AlGeSe (space group R-3m) by r2SCAN+rVV10, for its lowest face => E_surf 0.12 J/m2, ionisation potential (IP) of the facet 4.56 eV
Hf2CAs (space group P6_3/mmc) by r2SCAN, for its lowest face => E_surf 1.52 J/m2, WF 4.18 eV
K2NaGaAs2 (space group Ibam) by r2SCAN+rVV10, for its lowest face => E_surf 0.25 J/m2, ionisation potential (IP) of the facet 2.30 eV
CaNi4O8 (space group R-3m) by r2SCAN+U, for its lowest face => E_surf 0.88 J/m2
TiGeSb (space group P4/nmm) by r2SCAN+rVV10, for its lowest face => E_surf 1.12 J/m2, WF 4.77 eV
LuInO3 (space group Ibca) by r2SCAN, for its lowest face => E_surf 1.05 J/m2, ionisation potential (IP) of the facet 6.06 eV
Zr2Fe3Al (space group P63/mmc) by r2SCAN, for its lowest face => E_surf 2.24 J/m2, WF 4.22 eV
Y2MoRu3 (space group R-3m) by r2SCAN+rVV10, for its lowest face => E_surf 2.13 J/m2, WF 2.87 eV
AgHg2GaS4 (space group I-42m) by r2SCAN+rVV10, for its lowest face => E_surf 0.31 J/m2, ionisation potential (IP) of the facet 5.70 eV
CuAu-type NiPt by r2SCAN, for its lowest face => E_surf 1.77 J/m2, WF 4.99 eV
Hf2InN (space group P63/mmc) by r2SCAN, for its lowest face => E_surf 1.52 J/m2, WF 3.71 eV
HoPdGa4 (space group Cmcm) by r2SCAN, for its lowest face => E_surf 0.97 J/m2, WF 4.26 eV
Sr3RhSn3 (space group C2/m) by r2SCAN+rVV10, for its lowest face => E_surf 0.55 J/m2, WF 2.31 eV
Y2FeC2 (space group C2/m) by r2SCAN+rVV10, for its lowest face => E_surf 1.40 J/m2, WF 2.57 eV
rock-salt ZrN (space group Fm-3m) by r2SCAN, for its lowest face => E_surf 1.59 J/m2, WF 2.10 eV; vs measured: work function = 3.9 eV
Mg6Ir (space group Cmcm) by r2SCAN, for its lowest face => E_surf 0.85 J/m2, WF 3.40 eV